RhCu5 in P-3m1 was studied in WC, where its theoretical band gap equals 0.00 eV.